DFT results

* Au3Sn2Ge2 (C2/m, No. 12): r²SCAN+SOC mean density of states in a window of roughly ±0.2 eV centred on EF 0.320 states/eV per atom
* CaTiF5 (C2/c, No. 15), O-for-F substitution (O(F)) (site 1 of 3), substituted fraction x = 1/20: PBEsol theoretical max. energy gap near EF 4.214 eV, theoretical E_gap (HOMO-LUMO) 0.018 eV
* SrCaNF (R3m, No. 160), Cl-for-F substitution (Cl(F)), substituted fraction x = 1/13: PBEsol theoretical max. energy gap near EF 1.823 eV, theoretical E_gap (HOMO-LUMO) 1.823 eV
* Cs2NaFeCl6 double perovskite (Fm-3m), (110) surface, 10.9 Å film: r²SCAN largest local magnetic moment (spin contribution) 4.067 Bohr magnetons
* CdZn3Se3Te (Imm2): r²SCAN reciprocal of the direction-averaged inverse hole effective mass 0.273 m₀
* LiCeCu2P2 (P-3m1), (11-20) surface, 5.9 Å film: optPBE-vdW total magnetic moment per atom 0.14 μB/atom
* ZrTiB4(11-20) slab (P6/mmm, No. 191), 4.6 Å thick: r²SCAN (remark: doubtful) mean density of states in a window of roughly ±0.2 eV centred on EF 0.369 states/eV per atom
* YPd2Sn(10-10) slab (P6_3/mmc, No. 194), 7.8 Å thick: mBEEF theoretical bandgap energy 0.00 eV [experiment: bulk YPd2Sn (phase not stated): band gap = 0 eV (a metal, no gap)]
* ReSTe (F-43m), Sn substituting for Re, 1 in 16: r²SCAN unit-cell parameter a 10.24 Å, average of the 3 shortest interatomic distances from the doping site 2.615 Å, change in average atomic volume 3.098 %
* MnIr2Al4, slab cut parallel to the (0001) plane, thickness t ≈ 13 Å (ordered-cell indices), Sn substitution at the outermost Al sites: LDA total magnetic moment per atom 0.38 μB/atom
* Zr3Ag3S8 (R-3m, No. 166), Li-for-Ag substitution (Li(Ag)) (6-fold site), substituted fraction x = 1/6: r²SCAN+SOC mean density of states in a window of roughly ±0.4 eV centred on EF 0.211 states/eV per atom
* La2Pd2Te(100) slab (P4/mbm, No. 127), 11.7 Å thick: PBEsol theoretical bandgap energy 0.00 eV
* D019 Fe3Ge (P6_3/mmc, No. 194), Pd-for-Ge substitution (Pd(Ge)), substituted fraction x = 1/6: rMS-RPBEl mean density of states in a window of roughly ±0.4 eV centred on EF 0.686 states/eV per atom, spin polarisation in the vicinity of the Fermi level -29.89 %, total magnetization of the cell 43.17 Bohr magnetons, largest local magnetic moment (spin contribution) 2.491 Bohr magnetons
* NaLa2FeO6 (R-3), Co substituting for Fe, 1 in 4: vdW-DF-cx total magnetization of the cell 11 Bohr magnetons, largest local magnetic moment (spin contribution) 2.282 Bohr magnetons
* In2AlN2As(100) slab (Imm2, No. 44), 9.2 Å thick: PBEsol surface energy γ 0.96 J/m²
* Fe3Co2Ni3 (P4mm), (110) surface, 3.4 Å film: GAM mean density of states in a window of roughly ±0.2 eV centred on EF 1.133 states/eV per atom, spin polarisation in the vicinity of the Fermi level -81.70 %, largest local magnetic moment (spin contribution) 3.073 Bohr magnetons
* rhombohedral potassium niobate (R3m, No. 160), Pb-for-K substitution (Pb(K)), substituted fraction x = 1/7: HSE06 theoretical max. energy gap near EF 2.994 eV, theoretical E_gap (HOMO-LUMO) 0.000 eV
* CdAlSbSe(11-20) slab (R3m, No. 160), 19.5 Å thick: HSE06 theoretical minimum direct band gap 1.578 eV
* TiMo3Te8 (P-6m2, No. 187): HSE06 mean density of states in a window of roughly ±0.4 eV centred on EF 0.119 states/eV per atom
* Mg3Nb6O11 (P-3m1, No. 164), W-for-Nb substitution (W(Nb)), substituted fraction x = 1/12: r²SCAN+D3(BJ)-ATM substitutional energy 1.80 eV
* Hf3S5Te (P3m1), Sb substituting for Te, 1 in 4: HISS mean density of states in a window of roughly ±0.4 eV centred on EF 0.124 states/eV per atom
* Ba2AuCu (Pmc2_1, No. 26): r²SCAN mean density of states in a window of roughly ±0.4 eV centred on EF 0.659 states/eV per atom
* Cs2NH5(010) slab (Cm, No. 8), 4.4 Å thick: BLYP+D3(BJ) (remark: doubtful) theoretical bandgap energy 3.47 eV
* Ag3ZnIn3 (P6_3/mmc, No. 194), Li-for-Zn substitution (Li(Zn)), substituted fraction x = 1/4: r²SCAN (remark: doubtful: the k-mesh, or the interpolation on it, may be too coarse) unit-cell parameter a 8.526 Å, lattice parameter c 4.516 Å, average of the 9 shortest interatomic distances from the doping site 2.785 Å
* Ir8Pt (I4/mmm), (101) surface, 13.9 Å film: HSE06 vacuum work function 5.26 eV
* Zr6CN4O (C2, No. 5): PBEsol K0 248 GPa
* Ga6Te3S2 (C2/m, No. 12): PBEsol unit-cell parameter a 6.831 Å, b lattice parameter 3.951 Å, lattice parameter c 17.86 Å, theoretical density 6.014 g/cm3, avg. NN distance rNN 2.723 Å, average distance from Te to its 6 nearest neighbors 2.872 Å
* VNbO4 (Pmma, No. 51): LDA (remark: doubtful: it includes the strain energy of another functional's geometry) formation enthalpy -2.69 eV/atom
* LiO (Pnma), (001) surface, 9.2 Å film: PBEsol electron affinity χ 2.33 eV
* YScPt2 (Fm-3m), (110) surface, 9.5 Å film: optB88-vdW vacuum work function 3.51 eV
* rock-salt ZrN (Fm-3m): rev-vdW-DF2 mean density of states in a window of roughly ±0.4 eV centred on EF 0.316 states/eV per atom
* BaPbCa2SbBiS (I4mm, No. 107): TASK theoretical bandgap energy 1.11 eV